First-principles data

GaBSb2 (P3m1), (11-20) surface, 7.9 Å film; PBEsol; mean NN distance 2.339 Å; height difference between the highest and lowest nuclei in the film 7.064 Å; minimum interatomic distance 2.214 Å
Ga-I, neutral boron at an interstitial site, 32 atoms per supercell, pure elements as reference; PBE (remark: doubtful); E_form 2.34 eV
ordered Mg0.5Cd0.5S (P4/mmm), iodine substituting for sulfur (next to 2 Cd and 4 Mg), site fraction 1/16; PET-OMat-S (machine-learned potential); substitutional energy 1.41 eV
LaY3Ta2Nb2O16 (C2); r2SCAN; average bond length from La to its 8 closest atoms 2.463 Å; average bond length from Y to its 8 closest atoms 2.375 Å
InCuO2 (R3m), (11-20) facet, t_film = 5.1 Å; PBEsol; mean NN distance 1.979 Å; height difference between the highest and lowest nuclei in the film 3.603 Å; minimum interatomic distance 1.871 Å
MnSe (R-3m), neutral manganese-on-selenium antisite, cell size N_atoms = 28; LDA; total spin moment m_s of the cell 3 μB; maximum local spin moment 4.166 μB
YSc4N5 (C2/m), neutral Sc vacancy (site 1 of 2), 30-atom cell; r2SCAN (remark: doubtful: the moment doesn't fit the electron count, so bands are partly filled on this k-mesh); total spin moment m_s of the cell 1.835 μB; maximum local spin moment 0.305 μB
SnCuO2 (Pm), neutral tin vacancy (site 3 of 3), 24 atoms per supercell, pure elements as reference; LDA; E_form 3.31 eV
Co2FeMn (P4mm), (110) facet, t_film = 5.1 Å; LDA; density of states within about 0.2 eV of the Fermi energy 1.604 states/eV per atom; spin polarisation in the vicinity of the Fermi level -24.03 %; maximum local spin moment 3.608 μB
LuYO3 (P-3m1), calcium substituting for lutetium, site fraction 1/6; revPBE (remark: doubtful: a missing or small moment may come from starting with too little spin, or none); total spin moment m_s of the cell 0.000 μB; maximum local spin moment 0.000 μB
BeZnSeTe (P3m1), Li substituting for Be, 1 in 9; PBE; unit cell dimension a 4.024 Å; c-axis lattice parameter 6.665 Å; ⟨d⟩ from the doped site to its 4 NNs 2.588 Å; volumetric strain based on volume per atom 1.179 %
D023 Al3Hf; AM05; volume per atom 16.7 Å^3/atom
ZrSiC2 (R3m), gallium substituting for silicon, site fraction 1/7; AM05 (remark: doubtful: it includes the strain energy of another functional's geometry); substitutional energy 1.62 eV
CaFCl (P63/mmc), neutral H interstitial, 24-atom cell; PBE; total spin moment m_s of the cell 1 μB; maximum local spin moment 0.621 μB
Hg5S3Te2 (R3m), (11-20) surface, 6.6 Å film; PET-OMat-S (machine-learned potential); specific surface energy 0.09 J m⁻²
Sc5YN6 (C2/m), (100) facet, t_film = 20.6 Å; PBE; specific surface energy 1.32 J m⁻²
NbTaY2O8 (C2); MACE-MPA-0 (machine-learned potential); volume per atom 12.8 Å^3/atom
1T-TiS2, bismuth substituting for titanium, site fraction 1/9; r2SCAN+D3(BJ); unit cell dimension a 3.480 Å; c-axis lattice parameter 5.633 Å; ⟨d⟩ from the doped site to its 6 NNs 2.650 Å; volumetric strain based on volume per atom 3.580 %
CSi5 (C2/m), phosphorus substituting for carbon, site fraction 1/6; PET-OMAD-S (machine-learned potential); substitutional energy -0.89 eV
Zn3Se2S (Imm2); BLYP; excess enthalpy over a mechanical mixture of F-43m ZnSe and F-43m ZnS 5.524 meV atom⁻¹
CdMg3CaO5 (Imm2); PBE (remark: doubtful: it includes the strain energy of another functional's geometry); formation energy from the elements -2.30 eV/atom
Bi5SbTe9, neutral Te vacancy (site 7 of 9) in a sheet, 30-atom cell, from the pure elements; PET-OMAD-S (machine-learned potential); E_form 1.30 eV
Ge4SSeTe2 (Pmm2); PBE; D_calc 5.453 g/cm³; mean NN distance 2.696 Å; unit cell dimension a 4.027 Å; lattice constant b 5.853 Å; c-axis lattice parameter 8.487 Å; average bond length from Ge to its 6 closest atoms 2.940 Å
Mo2W (Fmmm), (001) facet, t_film = 6.6 Å; EAM (force field); specific surface energy 2.06 J m⁻²